{"formula": "Sr₅PbO₆", "sg": "C2/m, monoclinic", "xc": "r2SCAN", "electrons per atom (filled shells, Pb 6s)": 1.8, "band centre from the valence band top (filled shells, Pb 6s) [eV]": -6.51, "electrons per atom (filled shells, Pb 6p)": 1.2, "band centre from the valence band top (filled shells, Pb 6p) [eV]": -2.59, "electrons per atom (filled shells, O 2p)": 5.3, "band centre from the valence band top (filled shells, O 2p) [eV]": -1.70}
{"formula": "Cm(OH)3", "sg": "P63/m", "xc": "r2SCAN", "mean electron effective mass [electron masses]": 0.50}
{"formula": "Cu₄InP₁₀", "sg": "R3m, rhombohedral", "xc": "r2SCAN", "mean Bader charge (Cu) [e]": 0.24, "mean Bader charge (In) [e]": 0.69, "mean Bader charge (P) [e]": -0.17}
{"formula": "Sr3Ti2TaO9", "sg": "P-3m1", "xc": "r2SCAN+U", "largest spin moment within a sphere [μB]": 0.27}
{"formula": "La₂Pd₂GeBi", "sg": "P6̄m2, hexagonal", "xc": "r2SCAN", "formation energy [eV per atom]": -0.98}
{"formula": "Co5Ru", "sg": "Cm", "xc": "r2SCAN", "mean Bader basin volume (Co) [Å³]": 10.7, "mean Bader basin volume (Ru) [Å³]": 14.3}
{"formula": "Y₃Fe₈Co", "sg": "R3̄m, rhombohedral", "xc": "r2SCAN", "mean Bader charge (Y) [e]": 1.51, "mean Bader charge (Fe) [e]": -0.45, "mean Bader charge (Co) [e]": -0.92}
{"formula": "Sr3Mg4Sn4", "sg": "Immm", "xc": "r2SCAN", "volume [Å³ per atom]": 28.4}
{"formula": "SrRu(PO₄)₂", "sg": "C2/m, monoclinic", "xc": "r2SCAN", "elastic constant (C44) [GPa]": 58.9, "elastic constant (C55) [GPa]": 44.0, "elastic constant (C66) [GPa]": 47.3, "elastic constant (C15) [GPa]": -19.9, "elastic constant (C25) [GPa]": -22.7, "elastic constant (C35) [GPa]": -13.0}
{"formula": "Ti₅Ta₂Mo₅", "sg": "C2/m, monoclinic", "xc": "r2SCAN", "interband ε2 (0.5 eV)": 120, "interband ε2 (0.75 eV)": 69, "interband ε2 (1 eV)": 46, "interband ε2 (1.25 eV)": 36, "interband ε2 (1.5 eV)": 31, "interband ε2 (2 eV)": 26}
{"formula": "Mg(NO₃)₃", "sg": "Cc, monoclinic", "xc": "r2SCAN", "electrons per atom (filled shells, N 2p)": 1.7, "band centre from the Fermi level (filled shells, N 2p) [eV]": -8.02, "electrons per atom (filled shells, O 2p)": 4.5, "band centre from the Fermi level (filled shells, O 2p) [eV]": -3.44}
{"formula": "CaCeAg₂Cl₈", "sg": "P2/m, monoclinic", "xc": "r2SCAN + SOC", "r2SCAN gap with the coupling [eV]": 0.27}